DFT results

CoSi₂/AlN/CoSi₂ stack in short circuit ((0001)-oriented wurtzite film, Co-terminated (001) electrodes), 8 cation planes thick, fluorite-type CoSi2 strained to fit the film, abrupt single-domain model, planes counted from the interface that the polarization points away from; r2SCAN+rVV10 (remark: not checked against measurements; an electrode reconstructed); density of states at the Fermi level in cation plane 7: 0.0029 per eV per cation; density of states at the Fermi level in cation plane 8: 0.014 per eV per cation
a shorted capacitor of tetragonal (P4mm) BaTiO3 (001) between Pt(001) electrodes, 13 cation planes thick, ending in TiO2, fcc Pt strained to fit the film, abrupt single-domain model, planes counted from the interface that the polarization points away from; r2SCAN+rVV10 (remark: not checked against measurements); density of states at the Fermi level in cation plane 7: 0.031 per eV per cation; density of states at the Fermi level in cation plane 8: 0.00086 per eV per cation; density of states at the Fermi level in cation plane 9: 0.11 per eV per cation; density of states at the Fermi level in cation plane 10: 0.0021 per eV per cation; density of states at the Fermi level in cation plane 11: 0.20 per eV per cation; density of states at the Fermi level in cation plane 12: 0.013 per eV per cation
parallel-plate capacitor of wurtzite-type AlN(0001) with both Pt(111) plates grounded, 16 cation layers thick, fcc Pt strained to match the film, abrupt interfaces, single domain, layers numbered along the polarization direction; r2SCAN+rVV10 (remark: not checked against measurements; an electrode reconstructed); density of states at the Fermi level in cation plane 7: 3e-08 per eV per cation; density of states at the Fermi level in cation plane 8: 3.2e-08 per eV per cation; density of states at the Fermi level in cation plane 9: 1.4e-07 per eV per cation; density of states at the Fermi level in cation plane 10: 6.5e-07 per eV per cation; density of states at the Fermi level in cation plane 11: 3.1e-06 per eV per cation; density of states at the Fermi level in cation plane 12: 1.7e-05 per eV per cation
a shorted capacitor of tetragonal (P4mm) BaTiO3 (001) between Co-ended CoAl(001) electrodes, 17 cation planes thick, ending in BaO, CsCl-type CoAl strained to fit the film, abrupt single-domain model, planes counted from the interface that the polarization points away from; r2SCAN+rVV10 (remark: not checked against measurements); density of states at the Fermi level in cation plane 7: 3.3e-06 per eV per cation; density of states at the Fermi level in cation plane 8: 0.00018 per eV per cation; density of states at the Fermi level in cation plane 9: 8.7e-06 per eV per cation; density of states at the Fermi level in cation plane 10: 0.0011 per eV per cation; density of states at the Fermi level in cation plane 11: 5.9e-05 per eV per cation; density of states at the Fermi level in cation plane 12: 0.0080 per eV per cation
a shorted capacitor of wurtzite AlN (0001) between Mo(110) electrodes, 10 cation planes thick, bcc Mo strained to fit the film, abrupt single-domain model, planes counted from the interface that the polarization points away from; r2SCAN+rVV10 (remark: not checked against measurements); density of states at the Fermi level in cation plane 7: 5.4e-05 per eV per cation; density of states at the Fermi level in cation plane 8: 0.00049 per eV per cation; density of states at the Fermi level in cation plane 9: 0.0041 per eV per cation; density of states at the Fermi level in cation plane 10: 0.024 per eV per cation
polar Pca2_1 Hf₀.₅Zr₀.₅O₂(001) slab between the (110) faces of two rhodium electrodes shorted together, 8 cation planes thick, ordered alloy, fcc Rh strained to fit the film, abrupt single-domain model, polarization counted from cubic fluorite, polarized from bottom to top, with one O moved from the film's outermost layer into the electrode at the bottom interface, one per 79 Å², neutral cell, planes counted from the interface that the polarization points away from; r2SCAN+rVV10 (remark: not checked against measurements; the moved atom left the layer that it was put in); density of states at the Fermi level in cation plane 7: 0.0055 per eV per cation; density of states at the Fermi level in cation plane 8: 0.094 per eV per cation
TiN/Al₀.₆₇Sc₀.₃₃N/TiN stack in short circuit ((0001)-oriented wurtzite film, Ti-terminated (111) electrodes), 8 cation planes thick, ordered alloy with zigzag chains of the rarer cation, at -2% biaxial strain, rock-salt TiN strained to fit the film, abrupt single-domain model, planes counted from the interface that the polarization points away from; r2SCAN+rVV10 (remark: not checked against measurements; the electrode is strained by up to 7.5%); density of states at the Fermi level in cation plane 7: 0.0062 per eV per cation; density of states at the Fermi level in cation plane 8: 0.021 per eV per cation
polar Pca2_1 Hf₀.₅Zr₀.₅O₂(001) slab between the (110) faces of two molybdenum electrodes shorted together, 8 cation planes thick, ordered alloy, bcc Mo strained to fit the film, abrupt single-domain model, polarization counted from cubic fluorite, with Nb in place of all the outermost cations and 1/2 O added for each outermost cation at its top interface, polarized away from the top interface, planes counted from the interface that the polarization points away from; r2SCAN+rVV10 (remark: not checked against measurements); density of states at the Fermi level in cation plane 7: 0.0073 per eV per cation; density of states at the Fermi level in cation plane 8: 0.15 per eV per cation
a shorted capacitor of polar (Pca21) Hf0.5Zr0.5O2 (001) between W(110) electrodes, 8 cation planes thick, ordered alloy, bcc W strained to fit the film, single domain, polarization counted from cubic fluorite, with Si in place of all the outermost cations at its top interface, polarized toward the top interface, planes counted from the interface that the polarization points away from; r2SCAN+rVV10 (remark: not checked against measurements); density of states at the Fermi level in cation plane 7: 0.0095 per eV per cation; density of states at the Fermi level in cation plane 8: 0.035 per eV per cation
(0001) slab of Al₀.₆₇Sc₀.₃₃N in the wurtzite structure between the SrO faces of shorted SrMoO₃(001) electrodes, 8 cation planes thick, ordered alloy with zigzag chains of the rarer cation, cubic perovskite SrMoO3 strained to fit the film, abrupt single-domain model, planes counted from the interface that the polarization points away from; r2SCAN+rVV10 (remark: not checked against measurements; an electrode reconstructed); density of states at the Fermi level in cation plane 7: 0.013 per eV per cation; density of states at the Fermi level in cation plane 8: 0.025 per eV per cation
tetragonal PbTiO₃(001) thin film (space group P4mm) with platinum (001) top and bottom electrodes shorted together, 17 cation planes thick, ending in TiO2, at -3% biaxial strain, fcc Pt strained to fit the film, abrupt single-domain model, planes counted from the interface that the polarization points away from; r2SCAN+rVV10 (remark: not checked against measurements); density of states at the Fermi level in cation plane 7: 2.8e-07 per eV per cation; density of states at the Fermi level in cation plane 8: 9.4e-08 per eV per cation; density of states at the Fermi level in cation plane 9: 5.1e-08 per eV per cation; density of states at the Fermi level in cation plane 10: 2.5e-07 per eV per cation; density of states at the Fermi level in cation plane 11: 1.2e-06 per eV per cation; density of states at the Fermi level in cation plane 12: 7e-06 per eV per cation
parallel-plate capacitor of wurtzite-type Al₀.₆₇Sc₀.₃₃N(0001) with both Ta(111) plates grounded, 8 cation planes thick, ordered alloy with zigzag chains of the rarer cation, bcc Ta strained to fit the film, single domain, planes counted from the interface that the polarization points away from; r2SCAN+rVV10 (remark: not checked against measurements; the electrode is strained by up to 5.3%; an electrode reconstructed; an interface reacted); density of states at the Fermi level in cation plane 7: 0.012 per eV per cation; density of states at the Fermi level in cation plane 8: 0.074 per eV per cation
polar Pca2_1 Hf₀.₅Zr₀.₅O₂(001) slab between the (111) faces of two platinum electrodes shorted together, 8 cation layers, ordered alloy, fcc Pt strained to match the film, abrupt interfaces, single domain, polarization referenced to cubic fluorite, layers numbered along the polarization direction; r2SCAN+rVV10 (remark: not checked against measurements; the electrode is strained by up to 5.7%; an electrode reconstructed); density of states at the Fermi level in cation plane 7: 0.0043 per eV per cation; density of states at the Fermi level in cation plane 8: 0.044 per eV per cation
tetragonal BaTiO₃(001) thin film (space group P4mm) with aluminum (001) top and bottom electrodes shorted together, 16 cation planes thick, ending in TiO2 below and BaO above, fcc Al strained to fit the film, abrupt single-domain model, polarized toward the top interface, polarity named as it started, planes counted from the interface that the polarization points away from; r2SCAN+rVV10 (remark: not checked against measurements; the film lost most of its polarization as it relaxed; an electrode reconstructed); density of states at the Fermi level in cation plane 7: 0.90 per eV per cation; density of states at the Fermi level in cation plane 8: 0.013 per eV per cation; density of states at the Fermi level in cation plane 9: 1.1 per eV per cation; density of states at the Fermi level in cation plane 10: 0.013 per eV per cation; density of states at the Fermi level in cation plane 11: 0.90 per eV per cation; density of states at the Fermi level in cation plane 12: 0.010 per eV per cation
a shorted capacitor of wurtzite AlN (0001) between Au(111) electrodes, 8 cation planes thick, fcc Au strained to fit the film, abrupt single-domain model, planes counted from the interface that the polarization points away from; r2SCAN+rVV10 (remark: not checked against measurements; the electrode is strained by up to 6.6%); density of states at the Fermi level in cation plane 7: 0.0034 per eV per cation; density of states at the Fermi level in cation plane 8: 0.021 per eV per cation
short-circuited RuAl(110)/Hf₀.₅Zr₀.₅O₂(001)/RuAl(110) capacitor with a ferroelectric Pca2_1 film, 8 cation planes thick, ordered alloy, CsCl-type RuAl strained to fit the film, abrupt single-domain model, polarization counted from cubic fluorite, polarized from bottom to top, with one O vacancy in the outermost layer at the bottom interface, one per 79 Å², neutral cell, planes counted from the interface that the polarization points away from; r2SCAN+rVV10 (remark: not checked against measurements); density of states at the Fermi level in cation plane 7: 0.0046 per eV per cation; density of states at the Fermi level in cation plane 8: 0.089 per eV per cation